Relaxed structures from a DFT study of these cases:
- a Si dangling bond (backed by three C) with added OH near the interface of Al2O3 on 4H-SiC(0001)
- a Si dangling bond (backed by three C) near the interface of Al2O3 on 4H-SiC(0001)

They can include metastable forms and reference structures, such as a clean host or a free molecule. Learned potentials proposed many of the starting structures, and made any amorphous part.

A periodic cell (Al50C75H4O82Si75), relaxed in r2SCAN:
286
Lattice="11.0974 0 0 -0.4268 11.0892 0 0.2194 0.2714 24.2736" pbc="T T T"
C 8.165 0.784 0.122
C 10.316 3.067 0.217
C 7.303 3.734 0.208
C 4.27 4.426 0.172
C 6.473 6.643 0.221
C 0.426 8.194 0.204
C 5.573 9.615 0.178
C 0.046 0.075 0.292
C 5.163 1.504 0.31
C 3.418 7.501 0.277
C 8.664 8.9 0.259
C 2.576 10.464 0.283
C 2.202 2.324 0.374
C 1.282 5.225 0.377
C 9.448 5.966 0.422
Si 6.472 0.252 0.801
Si 8.595 2.508 0.787
Si 5.597 3.258 0.837
Si 4.728 6.176 0.763
Si 6.878 8.387 0.788
Si 0.447 1.827 0.879
Si 7.719 5.437 0.898
Si 1.692 7.004 0.865
Si 3.911 9.195 0.899
Si 0.861 9.883 0.882
Si 8.987 10.669 0.853
Si 3.48 1.06 0.979
Si 2.627 4.043 0.999
Si 10.694 4.728 1.049
Si 9.902 7.686 0.985
C 6.458 0.285 2.721
C 8.59 2.511 2.721
C 5.593 3.258 2.745
C 4.725 6.214 2.703
C 6.895 8.426 2.71
C 3.463 1.048 2.822
C 0.481 1.792 2.774
C 2.608 4.014 2.844
C 7.722 5.46 2.785
C 1.74 6.957 2.773
C 9.871 7.694 2.839
C 3.88 9.193 2.774
C 0.905 9.913 2.773
C 9.012 10.656 2.752
C 10.707 4.73 2.879
Si 1.746 0.547 3.413
Si 9.859 1.292 3.389
Si 6.882 2.017 3.361
Si 3.904 2.779 3.431
Si 8.986 4.224 3.429
Si 6.008 4.986 3.385
Si 3.037 5.749 3.413
Si 8.15 7.193 3.404
Si 5.176 7.936 3.356
Si 2.178 8.68 3.409
Si 10.289 9.429 3.414
Si 7.305 10.15 3.373
Si 4.334 10.899 3.409
Si 0.901 3.501 3.456
Si 0.051 6.468 3.458
C 1.752 0.546 5.301
C 9.862 1.292 5.289
C 6.874 2.021 5.27
C 3.895 2.769 5.314
C 0.904 3.502 5.331
C 8.999 4.236 5.315
C 6.013 4.988 5.285
C 3.037 5.734 5.307
C 0.051 6.464 5.333
C 8.151 7.202 5.297
C 5.169 7.939 5.268
C 2.182 8.678 5.301
C 10.291 9.429 5.301
C 7.301 10.152 5.273
C 4.319 10.897 5.297
Si 6.453 0.295 5.911
Si 3.463 1.04 5.922
Si 0.473 1.775 5.93
Si 8.572 2.513 5.922
Si 5.606 3.262 5.917
Si 2.614 4.004 5.936
Si 10.713 4.735 5.942
Si 7.722 5.478 5.923
Si 4.744 6.222 5.924
Si 1.758 6.957 5.945
Si 9.86 7.702 5.928
Si 6.871 8.432 5.917
Si 3.892 9.17 5.92
Si 0.904 9.908 5.926
Si 9.003 10.654 5.912
C 6.443 0.292 7.798
C 3.463 1.042 7.805
C 0.477 1.772 7.812
C 8.568 2.514 7.809
C 5.61 3.267 7.805
C 2.614 4 7.821
C 10.715 4.735 7.822
C 7.734 5.485 7.806
C 4.746 6.222 7.815
C 1.756 6.948 7.83
C 9.862 7.704 7.806
C 6.867 8.432 7.806
C 3.886 9.172 7.816
C 0.908 9.9 7.808
C 8.999 10.653 7.795
Si 8.138 0.785 8.438
Si 5.176 1.538 8.422
Si 2.19 2.274 8.439
Si 10.279 3.002 8.425
Si 4.326 4.494 8.441
Si 9.439 5.985 8.449
Si 8.573 8.928 8.44
Si 2.608 10.411 8.45
Si 10.715 11.122 8.418
Si 7.313 3.775 8.453
Si 1.327 5.223 8.46
Si 6.457 6.705 8.458
Si 3.463 7.448 8.459
Si 0.471 8.177 8.455
Si 5.593 9.659 8.46
C 8.116 0.78 10.337
C 5.176 1.553 10.294
C 10.273 2.986 10.301
C 4.327 4.486 10.337
C 9.459 6 10.323
C 6.465 6.698 10.347
C 8.567 8.933 10.317
C 10.717 11.112 10.289
C 2.19 2.28 10.355
C 7.327 3.795 10.369
C 1.327 5.208 10.367
C 3.452 7.443 10.359
C 0.479 8.169 10.353
C 5.581 9.651 10.366
C 2.608 10.427 10.355
Si 0.465 1.751 10.841
Si 8.561 2.502 10.894
Si 5.628 3.267 10.916
Si 2.621 4.006 10.947
Si 8.993 10.65 10.91
Si 6.4 0.291 10.982
Si 3.489 1.07 10.954
Si 10.691 4.721 10.95
Si 7.789 5.538 11.037
Si 4.761 6.218 10.953
Si 1.745 6.924 10.972
Si 9.854 7.726 10.975
Si 6.87 8.419 11.002
Si 3.872 9.167 10.963
Si 0.901 9.894 10.953
H 4.728 6.188 12.444
O 0.373 1.633 12.476
O 10.59 4.651 12.535
O 9.068 10.724 12.544
O 6.159 0.336 12.607
O 3.622 1.181 12.633
O 8.473 2.453 12.558
O 5.633 3.206 12.59
O 2.774 4.027 12.632
O 1.817 6.883 12.638
O 9.737 7.908 12.628
O 6.9 8.275 12.6
O 3.736 9.262 12.618
O 0.89 9.724 12.602
O 8.018 5.694 12.674
H 1.162 1.662 13.053
Al 4.051 2.951 13.546
Al 4.233 10.848 13.487
Al 8.094 7.425 13.578
Al 9.635 1.147 13.695
Al 9.331 4.203 13.684
Al 2.02 8.52 13.666
Al 10.09 9.479 13.699
Al 6.936 2.386 13.762
Al 2.526 5.443 13.938
O 10.199 2.742 14.337
O 10.379 11.119 14.499
O 7.972 1.053 14.571
O 5.129 1.974 14.635
O 7.699 3.827 14.587
O 8.666 8.891 14.629
O 2.723 10.167 14.61
O 3.922 4.419 14.729
O 2.864 7.11 14.727
O 1.888 1.649 14.772
O 0.478 8.866 14.787
Al 1.014 10.977 14.879
O 1.24 4.581 14.986
O 9.722 5.376 15.035
Al 0.649 2.842 15.124
O 5.155 10.502 15.149
O 7.534 6.844 15.25
Al 7.887 5.173 15.742
Al 6.72 11.205 15.758
Al 0.098 5.546 15.98
Al 3.828 9.637 16.071
Al 4.767 1.381 16.245
Al 8.118 8.391 16.235
Al 4.427 4.412 16.418
Al 2.831 7.188 16.486
O 0.96 6.932 16.612
Al 0.36 8.65 16.622
O 11.002 2.416 16.721
O 0.581 10.684 16.65
O 6.217 4.407 16.768
O 4.531 8.017 16.821
O 6.422 1.406 16.886
O 2.316 8.906 16.862
O 7.362 10.031 16.9
O 3.475 11.143 17.035
O 4.041 2.782 17.118
O 9.688 8.473 17.158
O 8.864 5.068 17.311
O 3.236 5.553 17.263
Al 0.233 0.939 17.589
O 0.313 4.758 17.647
Al 6.854 2.969 17.692
O 7.284 7.453 17.731
Al 10.031 3.591 17.785
Al 1.932 10.46 17.865
O 8.527 2.636 18.099
Al 5.618 7.786 18.209
O 1.846 1.109 18.397
Al 1.864 5.186 18.413
Al 8.637 6.479 18.363
Al 3.279 2.128 18.572
O 0.573 9.069 18.627
O 9.652 11.241 18.569
Al 7.118 10.324 18.684
O 5.539 9.491 18.888
Al 9.892 9.071 18.99
O 2.369 3.57 19.191
O 10.607 2.655 19.283
Al 9.141 1.48 19.419
O 6.155 3.465 19.355
O 9.818 7.238 19.423
O 2.691 10.01 19.364
O 4.6 1.197 19.472
O 5.352 6.462 19.516
O 7.359 0.821 19.561
O 8.178 9.305 19.615
O 1.689 6.449 19.683
Al 4.306 10.479 19.674
O 8.131 5.504 19.766
Al 1.778 8.424 19.834
Al 6.468 5.119 19.944
Al 1.013 2.845 20.117
Al 5.922 2.048 20.449
O 3.381 8.135 20.604
Al 9.432 6.284 20.925
O 1.513 1.371 21.044
O 10.201 9.697 20.95
Al 4.423 6.895 21.062
O 9.611 1.158 21.214
O 0.691 4.189 21.192
Al 1.507 5.822 21.431
Al 8.509 9.186 21.41
O 4.513 10.334 21.438
Al 11.151 0.262 21.487
O 1.364 9.091 21.521
O 4.422 2.558 21.601
O 3.421 5.473 21.601
O 11.02 6.847 21.736
O 8.279 7.394 21.711
O 7.204 2.341 21.791
O 6.442 5.146 21.782
O 5.727 7.882 21.854
O 9.251 4.689 22.014
Al 3.023 9.336 22.038
O 7.264 10.36 21.971
Al 2.983 1.442 22.123
Al 8.254 0.942 22.386
Al 7.657 3.957 22.517
Al -0.01 8.526 22.527
Al 5.749 9.6 22.487
Al 3.936 4.065 22.613
Al 6.88 6.785 22.568
Al 10.847 4.202 22.733
O 2.752 10.962 23.032
O 0.388 0.338 23.141
O 3.515 8.041 23.122
O 9.359 9.145 23.118
O 2.599 2.819 23.172
O 1.228 5.26 23.222
H 5.357 1.767 23.49
H 9.721 6.286 23.609

A periodic cell (Al50C75H4O82Si75, charge +1, net moment 1 μB), relaxed in r2SCAN:
286
Lattice="11.0974 0 0 -0.4268 11.0892 0 0.2194 0.2714 24.2736" pbc="T T T"
C 8.171 0.78 0.118
C 10.319 3.062 0.212
C 7.308 3.732 0.203
C 4.274 4.427 0.169
C 6.475 6.641 0.216
C 0.425 8.19 0.199
C 5.575 9.615 0.175
C 0.048 0.074 0.275
C 5.169 1.504 0.306
C 3.417 7.507 0.272
C 8.666 8.895 0.255
C 2.574 10.469 0.271
C 2.207 2.325 0.363
C 1.28 5.22 0.365
C 9.451 5.962 0.419
Si 6.479 0.248 0.799
Si 8.6 2.503 0.784
Si 5.605 3.256 0.835
Si 4.735 6.173 0.763
Si 6.881 8.382 0.788
Si 0.455 1.826 0.877
Si 7.723 5.431 0.896
Si 1.695 7 0.865
Si 3.919 9.195 0.902
Si 0.869 9.872 0.88
Si 8.989 10.661 0.854
Si 3.489 1.059 0.977
Si 2.637 4.041 0.997
Si 10.696 4.72 1.046
Si 9.906 7.678 0.983
C 6.462 0.285 2.718
C 8.593 2.509 2.717
C 5.596 3.258 2.742
C 4.727 6.214 2.7
C 6.898 8.425 2.708
C 9.017 10.654 2.749
C 3.467 1.047 2.819
C 0.485 1.79 2.77
C 2.61 4.013 2.84
C 7.725 5.459 2.782
C 1.742 6.954 2.77
C 9.874 7.692 2.835
C 3.882 9.193 2.772
C 0.907 9.912 2.767
C 10.71 4.727 2.876
Si 1.751 0.545 3.413
Si 9.863 1.29 3.388
Si 6.887 2.015 3.361
Si 3.909 2.777 3.431
Si 8.989 4.221 3.428
Si 6.013 4.983 3.385
Si 3.042 5.747 3.416
Si 8.153 7.189 3.404
Si 5.181 7.934 3.358
Si 2.182 8.677 3.409
Si 10.292 9.425 3.414
Si 7.309 10.148 3.373
Si 4.34 10.898 3.411
Si 0.904 3.498 3.456
Si 0.053 6.463 3.458
C 1.755 0.544 5.298
C 9.865 1.291 5.285
C 6.877 2.02 5.268
C 3.897 2.769 5.311
C 0.907 3.5 5.328
C 9.001 4.235 5.312
C 6.016 4.988 5.283
C 3.04 5.733 5.306
C 0.053 6.462 5.33
C 8.154 7.2 5.295
C 5.172 7.938 5.266
C 2.185 8.676 5.298
C 10.294 9.428 5.299
C 7.304 10.151 5.27
C 4.322 10.897 5.295
Si 6.455 0.296 5.912
Si 3.465 1.039 5.923
Si 0.475 1.774 5.931
Si 8.574 2.513 5.923
Si 5.609 3.262 5.918
Si 2.615 4.004 5.938
Si 10.714 4.734 5.943
Si 7.724 5.478 5.925
Si 4.746 6.222 5.926
Si 1.759 6.956 5.947
Si 9.861 7.701 5.929
Si 6.873 8.432 5.918
Si 3.894 9.17 5.922
Si 0.905 9.908 5.928
Si 9.005 10.654 5.913
C 6.447 0.29 7.795
C 3.466 1.04 7.803
C 0.481 1.77 7.809
C 8.572 2.512 7.807
C 5.614 3.266 7.803
C 2.617 3.999 7.82
C 10.719 4.733 7.821
C 7.737 5.483 7.804
C 4.749 6.22 7.814
C 1.76 6.947 7.828
C 9.866 7.702 7.804
C 6.871 8.43 7.804
C 3.889 9.17 7.814
C 0.912 9.898 7.806
C 9.003 10.652 7.792
Si 8.14 0.785 8.441
Si 5.178 1.537 8.424
Si 2.193 2.273 8.442
Si 10.281 3.001 8.428
Si 4.328 4.493 8.444
Si 8.575 8.928 8.441
Si 10.718 11.122 8.42
Si 7.315 3.774 8.455
Si 1.329 5.222 8.463
Si 9.441 5.985 8.451
Si 6.459 6.705 8.46
Si 3.465 7.447 8.461
Si 0.473 8.177 8.458
Si 5.595 9.658 8.461
Si 2.61 10.411 8.452
C 8.12 0.778 10.335
C 5.181 1.551 10.293
C 10.277 2.983 10.3
C 4.331 4.484 10.336
C 9.462 5.999 10.322
C 6.468 6.696 10.344
C 8.571 8.932 10.315
C 10.722 11.11 10.288
C 2.196 2.278 10.353
C 7.331 3.794 10.367
C 1.33 5.206 10.365
C 3.456 7.441 10.357
C 0.483 8.168 10.351
C 5.584 9.649 10.363
C 2.612 10.425 10.354
Si 0.472 1.749 10.845
Si 8.566 2.499 10.898
Si 5.633 3.264 10.919
Si 8.999 10.648 10.914
Si 6.405 0.287 10.984
Si 3.494 1.067 10.957
Si 2.625 4.004 10.95
Si 10.696 4.718 10.952
Si 7.794 5.536 11.04
Si 4.765 6.215 10.956
Si 1.749 6.921 10.975
Si 9.859 7.723 10.978
Si 6.875 8.417 11.003
Si 3.877 9.163 10.966
Si 0.906 9.891 10.956
H 4.735 6.187 12.446
O 0.385 1.629 12.476
O 10.591 4.651 12.535
O 9.072 10.722 12.544
O 6.163 0.33 12.605
O 3.628 1.178 12.633
O 8.475 2.45 12.558
O 5.637 3.205 12.589
O 2.778 4.024 12.631
O 1.82 6.881 12.637
O 9.74 7.907 12.627
O 6.902 8.275 12.599
O 3.743 9.259 12.617
O 0.895 9.719 12.601
O 8.018 5.696 12.673
H 1.17 1.665 13.059
Al 4.237 10.843 13.489
Al 4.056 2.95 13.55
Al 8.095 7.424 13.581
Al 9.638 1.142 13.701
Al 9.339 4.199 13.692
Al 2.021 8.514 13.672
Al 10.095 9.475 13.704
Al 6.939 2.386 13.768
Al 2.53 5.44 13.942
O 10.207 2.738 14.335
O 10.386 11.115 14.499
O 7.976 1.051 14.571
O 5.139 1.975 14.633
O 7.706 3.826 14.586
O 8.668 8.89 14.628
O 2.726 10.163 14.61
O 3.927 4.417 14.727
O 2.866 7.107 14.726
O 1.895 1.649 14.769
O 0.481 8.857 14.786
Al 1.022 10.979 14.88
O 1.244 4.579 14.986
O 9.726 5.375 15.036
Al 0.656 2.84 15.126
O 7.536 6.842 15.25
O 5.156 10.506 15.152
Al 7.888 5.171 15.743
Al 6.726 11.201 15.758
Al 0.102 5.544 15.98
Al 3.832 9.635 16.073
Al 4.775 1.374 16.242
Al 8.123 8.387 16.234
Al 4.434 4.409 16.416
Al 2.838 7.184 16.485
O 0.968 6.927 16.616
Al 0.367 8.645 16.62
O 0.588 10.681 16.649
O 11.007 2.41 16.721
O 6.224 4.406 16.765
O 4.537 8.016 16.816
O 6.428 1.401 16.887
O 2.32 8.903 16.864
O 7.367 10.027 16.901
O 3.479 11.141 17.041
O 4.049 2.777 17.112
O 9.694 8.468 17.155
O 8.866 5.061 17.312
O 3.244 5.55 17.26
Al 0.238 0.934 17.588
O 0.316 4.752 17.645
Al 6.862 2.966 17.684
O 7.293 7.45 17.731
Al 10.035 3.586 17.783
Al 1.935 10.456 17.867
O 8.533 2.627 18.097
Al 5.625 7.784 18.2
O 1.848 1.107 18.402
Al 1.869 5.182 18.404
Al 8.645 6.474 18.36
Al 3.286 2.124 18.564
O 0.576 9.068 18.628
O 9.662 11.234 18.576
Al 7.12 10.321 18.683
O 5.544 9.485 18.891
Al 9.894 9.068 18.979
O 2.378 3.568 19.187
O 10.609 2.652 19.285
Al 9.148 1.476 19.416
O 6.164 3.459 19.35
O 9.822 7.237 19.424
O 2.694 10.004 19.367
O 4.602 1.195 19.474
O 5.359 6.456 19.506
O 7.363 0.817 19.568
O 8.184 9.306 19.614
O 1.694 6.444 19.678
Al 4.31 10.479 19.668
O 8.137 5.502 19.767
Al 1.781 8.418 19.828
Al 6.475 5.112 19.933
Al 1.023 2.838 20.107
Al 5.937 2.039 20.437
O 3.38 8.125 20.608
Al 9.434 6.281 20.92
O 1.519 1.365 21.047
Al 4.43 6.884 21.04
O 10.206 9.684 20.965
O 9.619 1.149 21.215
O 0.703 4.18 21.192
Al 1.514 5.815 21.418
Al 8.508 9.181 21.404
O 4.51 10.332 21.437
Al 11.16 0.255 21.477
O 1.367 9.089 21.52
O 4.432 2.556 21.603
O 3.426 5.472 21.599
O 11.025 6.836 21.737
O 8.283 7.39 21.714
O 7.209 2.336 21.791
O 6.443 5.14 21.778
O 5.722 7.874 21.852
O 9.255 4.684 22.013
Al 3.027 9.329 22.026
O 7.265 10.353 21.973
Al 2.997 1.442 22.11
Al 8.256 0.936 22.376
Al 7.661 3.953 22.507
Al -0.015 8.523 22.509
Al 5.748 9.593 22.479
Al 3.949 4.064 22.602
Al 6.88 6.779 22.559
Al 10.85 4.194 22.72
O 2.751 10.96 23.035
O 0.389 0.339 23.14
O 3.517 8.052 23.13
O 9.357 9.142 23.122
O 2.608 2.815 23.172
O 1.233 5.254 23.222
H 5.363 1.768 23.486
H 9.723 6.281 23.605

A periodic cell (Al50C75H4O82Si75, charge +2), relaxed in r2SCAN:
286
Lattice="11.0974 0 0 -0.4268 11.0892 0 0.2194 0.2714 24.2736" pbc="T T T"
C 8.171 0.78 0.116
C 10.318 3.061 0.209
C 7.307 3.732 0.2
C 4.273 4.43 0.167
C 6.474 6.643 0.214
C 0.421 8.19 0.197
C 5.575 9.617 0.173
C 0.046 0.074 0.264
C 5.169 1.507 0.303
C 3.413 7.514 0.268
C 8.666 8.895 0.251
C 2.571 10.475 0.263
C 2.207 2.328 0.356
C 1.277 5.218 0.357
C 9.45 5.96 0.416
Si 6.481 0.248 0.798
Si 8.6 2.502 0.782
Si 5.608 3.257 0.834
Si 4.737 6.172 0.763
Si 6.88 8.38 0.788
Si 0.458 1.827 0.875
Si 7.722 5.429 0.894
Si 1.695 6.999 0.865
Si 3.922 9.197 0.904
Si 0.871 9.867 0.879
Si 8.987 10.659 0.854
Si 3.492 1.061 0.976
Si 2.642 4.041 0.996
Si 10.694 4.715 1.045
Si 9.905 7.674 0.982
C 6.461 0.286 2.716
C 8.592 2.51 2.715
C 5.594 3.26 2.74
C 4.725 6.217 2.699
C 6.896 8.427 2.707
C 9.016 10.655 2.747
C 3.466 1.048 2.817
C 0.484 1.79 2.767
C 2.609 4.015 2.838
C 7.723 5.459 2.78
C 1.741 6.954 2.769
C 9.872 7.692 2.833
C 3.881 9.195 2.772
C 0.905 9.913 2.763
C 10.708 4.727 2.874
Si 1.752 0.545 3.412
Si 9.862 1.29 3.386
Si 6.888 2.015 3.36
Si 3.91 2.777 3.431
Si 8.988 4.22 3.427
Si 6.014 4.983 3.385
Si 3.042 5.747 3.417
Si 8.153 7.188 3.404
Si 5.181 7.934 3.36
Si 2.182 8.677 3.408
Si 10.291 9.424 3.414
Si 7.309 10.148 3.372
Si 4.341 10.9 3.411
Si 0.904 3.498 3.455
Si 0.052 6.462 3.457
C 1.754 0.546 5.297
C 9.864 1.292 5.283
C 6.875 2.022 5.266
C 3.896 2.77 5.31
C 0.906 3.502 5.327
C 9 4.236 5.311
C 6.014 4.989 5.281
C 3.038 5.734 5.306
C 0.052 6.463 5.329
C 8.152 7.201 5.293
C 5.171 7.939 5.266
C 2.183 8.677 5.295
C 10.293 9.429 5.297
C 7.303 10.152 5.268
C 4.321 10.898 5.293
Si 6.453 0.298 5.911
Si 3.463 1.041 5.923
Si 0.473 1.776 5.931
Si 8.572 2.515 5.923
Si 5.607 3.264 5.919
Si 2.613 4.006 5.939
Si 10.712 4.736 5.943
Si 7.722 5.48 5.924
Si 4.744 6.223 5.927
Si 1.756 6.958 5.947
Si 9.859 7.704 5.928
Si 6.871 8.434 5.917
Si 3.892 9.172 5.922
Si 0.903 9.91 5.928
Si 9.003 10.657 5.912
C 6.447 0.291 7.793
C 3.466 1.041 7.801
C 0.481 1.771 7.808
C 8.571 2.513 7.806
C 5.613 3.267 7.802
C 2.617 4 7.82
C 10.718 4.733 7.82
C 7.737 5.483 7.804
C 4.748 6.22 7.813
C 1.759 6.947 7.828
C 9.866 7.703 7.802
C 6.871 8.43 7.802
C 3.889 9.17 7.812
C 0.912 9.898 7.805
C 9.003 10.653 7.79
Si 8.138 0.787 8.443
Si 5.176 1.539 8.426
Si 2.192 2.275 8.445
Si 10.279 3.003 8.431
Si 4.326 4.494 8.447
Si 8.573 8.931 8.443
Si 10.716 11.125 8.422
Si 7.313 3.776 8.459
Si 1.327 5.224 8.466
Si 9.438 5.988 8.453
Si 6.455 6.707 8.462
Si 3.462 7.449 8.463
Si 0.471 8.18 8.46
Si 5.592 9.66 8.462
Si 2.609 10.413 8.455
C 8.12 0.778 10.334
C 5.182 1.551 10.292
C 10.278 2.982 10.301
C 4.33 4.484 10.337
C 9.461 6.001 10.321
C 6.466 6.697 10.343
C 8.571 8.933 10.315
C 10.723 11.11 10.287
C 2.198 2.278 10.351
C 7.331 3.795 10.368
C 1.329 5.205 10.365
C 3.456 7.44 10.357
C 0.483 8.168 10.35
C 5.584 9.648 10.359
C 2.613 10.425 10.353
Si 0.477 1.748 10.851
Si 8.568 2.498 10.906
Si 5.634 3.262 10.926
Si 9.002 10.647 10.92
Si 6.408 0.284 10.989
Si 3.497 1.065 10.963
Si 2.626 4.002 10.956
Si 10.697 4.715 10.956
Si 7.795 5.535 11.046
Si 4.767 6.213 10.961
Si 1.75 6.92 10.981
Si 9.862 7.721 10.985
Si 6.878 8.415 11.006
Si 3.879 9.161 10.971
Si 0.909 9.889 10.962
H 4.739 6.187 12.45
O 0.394 1.628 12.478
O 10.583 4.654 12.536
O 9.072 10.723 12.547
O 6.162 0.324 12.605
O 3.63 1.175 12.633
O 8.473 2.447 12.56
O 5.635 3.204 12.592
O 2.776 4.022 12.632
O 1.818 6.88 12.638
O 9.74 7.907 12.628
O 6.9 8.276 12.599
O 3.748 9.257 12.618
O 0.899 9.717 12.602
O 8.014 5.702 12.673
H 1.176 1.671 13.067
Al 4.239 10.839 13.496
Al 4.052 2.946 13.558
Al 8.091 7.425 13.588
Al 9.636 1.14 13.712
Al 9.342 4.198 13.705
Al 2.019 8.511 13.681
Al 10.097 9.472 13.714
Al 6.939 2.389 13.777
Al 2.531 5.437 13.952
O 10.211 2.736 14.335
O 10.389 11.114 14.5
O 7.975 1.051 14.573
O 5.142 1.972 14.634
O 7.708 3.828 14.587
O 8.665 8.89 14.629
O 2.727 10.161 14.61
O 3.927 4.415 14.728
O 2.866 7.106 14.727
O 1.901 1.654 14.763
O 0.48 8.854 14.787
Al 1.026 10.984 14.882
O 1.243 4.58 14.987
O 9.725 5.379 15.039
Al 0.659 2.841 15.13
O 5.157 10.503 15.152
O 7.533 6.843 15.252
Al 7.882 5.172 15.749
Al 6.726 11.199 15.761
Al 0.101 5.546 15.984
Al 3.834 9.634 16.076
Al 4.777 1.374 16.245
Al 8.122 8.387 16.237
Al 4.436 4.41 16.417
Al 2.841 7.184 16.487
O 0.971 6.926 16.62
Al 0.37 8.643 16.622
O 0.592 10.683 16.649
O 11.009 2.408 16.723
O 6.227 4.407 16.762
O 4.539 8.017 16.814
O 6.43 1.399 16.888
O 2.322 8.903 16.865
O 7.369 10.026 16.903
O 3.482 11.141 17.043
O 4.052 2.778 17.112
O 9.695 8.467 17.154
O 8.865 5.058 17.314
O 3.247 5.551 17.26
Al 0.241 0.932 17.59
O 0.315 4.751 17.645
Al 6.866 2.965 17.681
O 7.296 7.45 17.732
Al 10.035 3.584 17.782
Al 1.937 10.457 17.868
O 8.535 2.621 18.094
Al 5.628 7.784 18.195
O 1.85 1.108 18.407
Al 1.869 5.182 18.399
Al 8.648 6.473 18.36
Al 3.287 2.127 18.562
O 0.575 9.07 18.628
O 9.668 11.23 18.582
Al 7.119 10.321 18.683
O 5.544 9.483 18.894
Al 9.892 9.068 18.971
O 2.38 3.57 19.186
O 10.608 2.652 19.288
O 6.168 3.457 19.347
Al 9.151 1.475 19.415
O 9.822 7.239 19.425
O 2.695 10.001 19.369
O 4.602 1.196 19.476
O 5.361 6.453 19.5
O 7.363 0.816 19.572
O 8.186 9.308 19.614
O 1.693 6.444 19.675
Al 4.31 10.481 19.663
O 8.139 5.503 19.769
Al 1.78 8.416 19.823
Al 6.477 5.11 19.927
Al 1.025 2.836 20.102
Al 5.944 2.035 20.43
O 3.375 8.12 20.611
Al 9.433 6.281 20.917
O 1.52 1.365 21.05
Al 4.432 6.879 21.025
O 10.206 9.677 20.976
O 9.622 1.146 21.217
O 0.708 4.177 21.192
Al 1.516 5.814 21.409
Al 8.505 9.179 21.399
O 4.505 10.334 21.437
Al 11.163 0.252 21.468
O 1.367 9.092 21.519
O 4.436 2.557 21.604
O 3.426 5.474 21.6
O 11.026 6.831 21.74
O 8.283 7.39 21.716
O 7.21 2.334 21.792
O 6.44 5.138 21.776
O 5.715 7.871 21.853
O 9.254 4.683 22.014
Al 3.027 9.328 22.016
O 7.263 10.35 21.974
Al 3.004 1.444 22.102
Al 8.255 0.934 22.369
Al 7.66 3.952 22.5
Al -0.02 8.524 22.495
Al 5.745 9.592 22.473
Al 3.955 4.066 22.594
Al 6.877 6.777 22.553
Al 10.848 4.192 22.712
O 2.747 10.962 23.039
O 0.384 0.336 23.139
O 3.514 8.061 23.136
O 9.352 9.141 23.126
O 2.61 2.815 23.172
O 1.233 5.253 23.223
H 5.364 1.771 23.483
H 9.721 6.281 23.603
